DFT results

the (111) surface of Al$_3$Zr in the L1_2 structure after adsorption of one H atom per simulation cell (116 Å² surface cell) was studied in LAK + Boltzmann transport (remark: the same calculation in r2SCAN missed its lab check on pure metals; a wider cell would probably scatter more), where its diffuse scattering fraction 1 - p (0 for specular scattering) equals 0.522, its surface-scattering contribution to the resistivity–thickness product per surface, thick-film limit equals 9.17 μΩ cm nm, its diffuse scattering cross-section per defect, σ$_{diff}$ equals 3.8 Å² and its increase in ρt over the clean surface, normalized to 1 defect per nm² equals 0.66 μΩ cm nm.

An In atom (bonded to 5 O at 2.05 to 2.23 Å) in amorphous multicomponent oxide with In, Ga and Zn cations in a mole ratio of 2:1:1 (defect-free, quenched sample 1) was studied in LAK on r2SCAN geometries (remark: such values missed their lab check, which had only other elements; a learned potential made the glass), where its C_Q(¹¹⁵In) equals -252 MHz.

Ni on Hf's site in monoclinic HfO2 (P21/c) (charge -2, spin 1, about C1 symmetry, nucleus: Hf with 7 O at 1.97 to 2.28 Å, 3.78 Å from the atom with the most spin) was studied in r2SCAN on HSE06 geometries, where its integrated spin magnetization in the atom's Voronoi volume equals 0.005 electrons.

The reaction [C5H7O2]* + AlMe2(OiPr) → Me* + [C5H7O2]AlMe(OiPr)* (AlMe2(OiPr) = isopropoxodimethylaluminium) at a full inhibitor layer of acetylacetone (enol) (bound by Hacac → C5H7O2* + ½ H2; 2.7 per nm²) on bare tungsten(110) (1.48 nm² cell) was studied in rev-vdW-DF2//r2SCAN+rVV10 (remark: not checked against measurements; from a constrained structure, not a true saddle), where its E$_{TS}$ − E(separated reactants) equals 0.48 eV and its barrier height measured from the adsorbed state equals 0.98 eV.

Within rev-vdW-DF2, MoOCl3 adsorbed on Si-terminated hexagonal MoSi2(10-11) (remark: some starts fell apart, so it may be short-lived) is found to have a Mo–O bond length in the adsorbate of 1.99 Å.

The V$_{\mathrm{O}}$ defect in monoclinic Ga$_2$O$_3$ (on the O site with 3 Ga neighbours at a mean 1.91 Å, net spin 1 μB at charge +1 and 0 μB at charge 0, in a metastable form at charge 0) was studied in HSE (remark: one charge is never the lowest (negative U); such energies were too low in their lab check), where its vertical photoluminescence energy for electron capture at charge +1 equals 0.23 eV and its optical ionization energy (vertical) for electron detrapping from charge 0 equals 2.81 eV.

A Cl atom (in Cl4Mo; bonded to Mo, and to 3 Mo of the surface) of reacted MoCl5 (split into Cl4Mo (on Mo and O) and Cl (on Mo)) on Mo(110) slab with a p(2×1) array of O adatoms in threefold-coordinated hollows (½ monolayer) (coverage 0.89 per nm²) was studied in PBEsol ΔSCF on r2SCAN+rVV10 geometries (remark: its lab check passed, but had no case like this; other products may be lower), where its Fermi-referenced Cl 2p3/2 XPS binding energy calibrated to a single measured peak equals 199.17 eV.

Within r2SCAN on HSE06 geometries, the O$_{\mathrm{i}}$ defect in monoclinic ZrO$_2$ (P2$_1$/c, #14) (charge -1, spin 1/2, about C1 symmetry, nucleus: O with 3 Zr at 2.06 to 2.12 Å, 4.46 Å from the atom with the most spin) (remark: this charge is never the stable one) is found to have a ¹⁷O quadrupole coupling constant of -0.64 MHz and an integrated spin magnetization in the atom's Voronoi volume of 0.021 electrons.

F-43m InAs with [Ge_As] = 1.1×10²¹ cm⁻³ (6.25% of As sites) (periodic array of neutral dopants, at the undoped r2SCAN+rVV10 lattice, no spin-orbit coupling) was studied in HSE06 on r2SCAN geometries (remark: this method missed its lab check), where its shift of the absorption onset to higher energy on adding as many holes to the rigid bands of the undoped host equals 0.592 eV, its hole optical mass from rigid-band filling of the pure host to the same carrier concentration equals 0.477 m₀ and its unscreened plasma frequency ħω_p (rigid-band model of the undoped host, same hole density) equals 1.79 eV.

Within HSE, the Fe$_{\mathrm{In}}$ defect in ZB InP (remark: this method missed its lab check) is found to have a highest stable charge q of 0.00 e and a lowest stable charge state of -1 e.

the surface reaction H$_2$O(ads) + O(ads) → 2 OH(ads) on Al-terminated Al$_3$Ta(110) was studied in RPBE//rev-vdW-DF2, where its E$_{TS}$ − E$_{IS}$, with the reactants adsorbed separately as the initial state equals 0.31 eV.

Within HSE06 (partly with r2SCAN force constants) + T-matrix and Boltzmann transport, the Y$_{\mathrm{C}}$ defect in 3C-SiC (F$\bar{4}$3m, #216) (charge +3, Y relaxed off the site, no free-carrier scattering, 1e20 defects/cm³) (remark: the same calculation in r2SCAN missed its lab check on dopants that give free carriers; the defect's scattering is probably a little low; may not be converged in the phonon mesh; from a small supercell, whose images affect the defect strongly) is found to have a suppression of the phonon thermal conductivity at 300 K of 75 % and a 1/κ$_{defective}$ − 1/κ$_{pristine}$ at 300 K of 5.5 m K/kW.